DFT results

DFT (PBEsol) run on Li₂LaAgI₆ (P-3m1, trigonal) finished: average high-frequency dielectric constant = 3.123, n∞ (orientational average) = 1.767, birefringence Δn (ne − no) = 0.090
r2SCAN+D3(BJ)+SOC run on Nb3Mo3Al2 (Pmm2) finished: atomic volume = 16 Å^3/atom
r2SCAN+D4 run on Ga2Se2S (Cm) finished: electron effective mass = 0.27 m0
HISS run on HfZrAu2 (Pmmm) finished: theoretical band gap = 0.0 eV
HSE12 run on ZnPb4S2Te3 (R3m) finished: theoretical Eg (direct) = 1.466 eV
r2SCAN+D3(BJ)-ATM run on Hg₂SeS (Cmmm, orthorhombic) finished: formation energy referenced to the P42/mnm phases of HgS and HgSe = 1.944 meV/atom
PBEsol on HSE06 bands with spin–orbit coupling run on ScTeH (P-6m2, hexagonal) finished: isotropically averaged electron mobility μe at 300 K = 251.0 cm² V⁻¹ s⁻¹, μn (⊥ c, T = 300 K) = 192.4 cm² V⁻¹ s⁻¹, μe,∥c (300 K) = 368.2 cm² V⁻¹ s⁻¹, directionally averaged hole mobility at 300 K = 1451 cm² V⁻¹ s⁻¹, mobility of holes parallel to the basal plane at T = 300 K = 1950 cm² V⁻¹ s⁻¹, c-axis hole mobility at 300 K = 451.7 cm² V⁻¹ s⁻¹
SevenNet-0 (machine-learned potential) run on HfZr₂Rh₆Ga₃ (Immm, orthorhombic), external pressure of 7.5 GPa (remark: without LO-TO splitting) finished: top zone-centre optical mode = 203 cm-1
HSE06 hybrid DFT run on Y₂SH₄ (R-3m, rhombohedral) (remark: doubtful: it includes the strain energy of another functional's geometry) finished: E_f = -1.2 eV atom⁻¹
r2SCAN meta-GGA run on NaRhS₂ (P-3m1, trigonal) finished: a-axis length = 3.600 angstrom, lattice parameter c = 6.336 angstrom, density = 4.436 g/cm³, mean distance to the closest neighbouring atom = 2.516 angstrom
optB88-vdW run on W₂Se₃Te (P3m1, trigonal), -1.5% isotropic strain within the (0001) plane finished: lowest zone-center optical phonon frequency (negative if imaginary) = 21.77 cm-1
DFT (PBEsol) run on SiGe₂ (C222₁, orthorhombic) finished: atomic volume = 19 Å^3/atom
r2SCAN+rVV10 run on ZnNiH₃ (Pm-3m, cubic) finished: E_f = 0.2 eV atom⁻¹
HISS run on Mo₂Si₃C₅ (R3m, rhombohedral), uniaxial strain ∥ [0001]: -1.5% finished: theoretical band gap = 0.0 eV
HSE06 hybrid DFT run on TiNb₅ (Cmmm, orthorhombic) (remark: without LO-TO splitting) finished: top zone-centre optical mode = 225 cm-1
DFT (PBEsol) run on AgNa₂BiBr₆ (R3, rhombohedral) (remark: without LO-TO splitting) finished: top zone-centre optical mode = 159 cm-1